Computed values

Pb₄GeCSn₂ (P4̄m2, no. 115), 3/3 superlattice by DFT-LDA -> cell volume per atom 28.7 Å3/atom
HfNbZrCN₂ (Pmmn, no. 59), 2/2 superlattice by PET-OMat-S (machine-learned potential) -> GH 147.6 GPa, E_VRH 369.8 GPa
MgNa₂GeO₄ (C2/m, no. 12) by SevenNet-0 (machine-learned potential) -> GH 67.86 GPa, E_VRH 168.3 GPa, ω_max(Γ) of the simulation cell 571.0 1/cm
PtAu intermetallic (Cmme, no. 67), 2/2 superlattice by GGA-PBE -> cell volume per atom 17.0 Å3/atom
NbTaO₄F₂ (P4/mmm, no. 123), 1/1 superlattice by GGA-PBEsol (remark: doubtful) -> mh* (harmonic average over directions) 1.752 mₑ
MoTe₂ (molybdenum ditelluride), 2D sheet, bilayer, one layer rotated by 180°, Te at the hollow site by rev-vdW-DF2 -> CBM depth below vacuum 4.01 eV
Nb₂Ta₂C₂TeS (Pmm2, no. 25), 3/3 superlattice by GGA-PBE -> density ρ 10.16 g/cc, ⟨dNN⟩ 2.386 Å, unit-cell parameter a 3.132 Å, unit-cell parameter b 9.877 Å, c lattice constant 11.60 Å, average distance d_avg from Te to the 6 nearest atoms 2.720 Å
Ga₂TeSe, 2D sheet, bilayer, 0° twist, Te atop Ga by GGA-PBE -> calculated smallest direct gap 0.919 eV
YAlSi (Cmcm) by PET-OMAD-S (machine-learned potential) -> formation energy per atom -0.68 eV/atom
GeSi₃ (P3m1, no. 156) by GGA-PBE -> unit-cell parameter a 3.896 Å, c lattice constant 6.436 Å, density ρ 3.079 g/cc, ⟨dNN⟩ 2.386 Å, average distance d_avg from Ge to the 4 nearest atoms 2.410 Å
GeSb2Se4, sheet, two layers, turned 180°, Se over a deeper Se by DFT-LDA (remark: doubtful) -> vacuum work function 5.82 eV
strontium calcium hydride SrCaH₄ (P4/nmm, no. 129), 2/2 superlattice by GGA-PBE (remark: doubtful) -> effective mass of electrons 0.52 mₑ
V₂TiHfC₂N₂ (P4/mmm, no. 123), 1/1 superlattice by GGA-PBE -> density of states within about 0.4 eV of the Fermi energy 0.568 states/eV per atom
PdPtAu₂ intermetallic (P6̄m2, no. 187), 4/4 superlattice by GGA-PBEsol -> cell volume per atom 15.9 Å3/atom
platinum palladium germanide PtPdGe₂ (Pmn2₁, no. 31) by SevenNet-l3i5 (machine-learned potential) -> bulk modulus B 121 GPa
TiHfLaKO₆ (Pmm2, no. 25), 2/2 superlattice by SevenNet-0+D3(BJ) (machine-learned potential) -> cell volume per atom 13.0 Å3/atom